Computed values

r2SCAN meta-GGA predicts that Au5Zn4In (space group P4/mmm) has an electronic density of states N(EF) with SO coupling of 0.24 per eV per atom.

r²SCAN+rVV10 gives Ba8Bi5Sb (space group I-4) an electronic density of states N(EF) with SO coupling of 0.56 per eV per atom.

r2SCAN meta-GGA predicts that Ti6Ir5Pd (space group C2/m) has an electronic density of states N(EF) with SO coupling of 0.59 per eV per atom.

r2SCAN meta-GGA predicts that Ta4NbRu (space group P4/mmm) has an electronic density of states N(EF) with SO coupling of 0.71 per eV per atom and an atomisation energy per atom including spin-orbit effects of 7.30 eV per atom.

r2SCAN meta-GGA predicts that Pd2Pt2P (space group Ccc2) has an electronic density of states N(EF) with SO coupling of 0.56 per eV per atom.

r²SCAN+U gives Bi2MnF11 (space group C2/c) an electronic density of states N(EF) with SO coupling of 0.12 per eV per atom.

r2SCAN meta-GGA predicts that Hf3N (space group P6322) has an electronic density of states N(EF) with SO coupling of 0.25 per eV per atom and an atomisation energy per atom including spin-orbit effects of 6.77 eV per atom.

r2SCAN meta-GGA gives La2Au2In3 (space group C2/m) an electronic density of states N(EF) with SO coupling of 0.62 per eV per atom.

r2SCAN meta-GGA gives TaNb2Ru (space group P4/mmm) an electronic density of states N(EF) with SO coupling of 0.45 per eV per atom and an atomisation energy per atom including spin-orbit effects of 6.80 eV per atom.

r2SCAN meta-GGA predicts that LaY2Pt2 (space group P4/mbm) has an electronic density of states N(EF) with SO coupling of 0.90 per eV per atom and an atomisation energy per atom including spin-orbit effects of 5.47 eV per atom.

r²SCAN+rVV10 predicts that GaSn4Se6 (space group Cc) has an electronic density of states N(EF) with SO coupling of 0.14 per eV per atom.

r2SCAN meta-GGA gives Mg8AgAu2 (space group Immm) an electronic density of states N(EF) with SO coupling of 0.32 per eV per atom.

r2SCAN meta-GGA gives Zr2SbAs (space group R3m) an electronic density of states N(EF) with SO coupling of 0.10 per eV per atom.

r2SCAN meta-GGA predicts that Cs5Hg19 (space group I4/m) has an electronic density of states N(EF) with SO coupling of 0.38 per eV per atom.

r2SCAN meta-GGA gives Pd8GaSn2 (space group Immm) an electronic density of states N(EF) with SO coupling of 0.30 per eV per atom.

r2SCAN meta-GGA predicts that VCuSb (space group P4/nmm) has an electronic density of states N(EF) with SO coupling of 0.60 per eV per atom.

r2SCAN meta-GGA predicts that HfTi2Mn (space group Immm) has an electronic density of states N(EF) with SO coupling of 0.62 per eV per atom and an atomisation energy per atom including spin-orbit effects of 4.70 eV per atom.

r2SCAN meta-GGA predicts that RhPt2 (space group P-3m1) has an electronic density of states N(EF) with SO coupling of 1.27 per eV per atom and an atomisation energy per atom including spin-orbit effects of 5.19 eV per atom.

r2SCAN meta-GGA gives Mg2Ir2Si (space group P4/mbm) an electronic density of states N(EF) with SO coupling of 0.47 per eV per atom and an atomisation energy per atom including spin-orbit effects of 4.74 eV per atom.

r2SCAN meta-GGA gives FePt2 (space group Cmcm) an electronic density of states N(EF) with SO coupling of 0.66 per eV per atom and an atomisation energy per atom including spin-orbit effects of 5.24 eV per atom.

r2SCAN meta-GGA gives Ni6GaSb (space group P4/mmm) an electronic density of states N(EF) with SO coupling of 0.61 per eV per atom.

r2SCAN meta-GGA gives Y2NiIr3 (space group R-3m) an electronic density of states N(EF) with SO coupling of 0.63 per eV per atom and an atomisation energy per atom including spin-orbit effects of 6.11 eV per atom.

r2SCAN meta-GGA gives ZrAuGaSn (space group Pmmm) an electronic density of states N(EF) with SO coupling of 0.39 per eV per atom.

r2SCAN meta-GGA predicts that Ba3Ga4Sn4 (space group Immm) has an electronic density of states N(EF) with SO coupling of 0.32 per eV per atom.